crystal	system	theory	remark	calculated mean energy of the minority-spin N p level in the gap (above the valence band edge) [eV]	calculated bottom of the minority-spin N p level in the gap (above the valence band edge) [eV]	calculated top of the minority-spin N p level in the gap (above the valence band edge) [eV]	filling of the minority-spin N p level in the gap [%]	share on N of the minority-spin N p level in the gap [%]
N-doped 4H-SiC (P6₃mc, 1.0×10²¹ cm⁻³, 2.08% of Si sites substituted)	charge-neutral periodic doping, hexagonal site bonded to 4 carbon atoms, cell fixed to the undoped r2SCAN lattice, dopant site symmetry 3m, no spin-orbit interaction	TASK on r2SCAN geometries	not checked against measurements; another form is close in energy, and other methods may prefer it	2.32	2.28	2.35	0.0	29
N-doped 4H-SiC (P6₃mc, 3.0×10²¹ cm⁻³, 6.25% of Si sites substituted)	charge-neutral periodic doping, quasicubic site bonded to 4 carbon atoms, cell fixed to the undoped r2SCAN lattice, dopant site symmetry m, no spin-orbit interaction	HSE06 on r2SCAN geometries	not checked against measurements; another form is close in energy, and other methods may prefer it; the valence band edge is ill-defined	2.24	2.18	2.36	0.0	40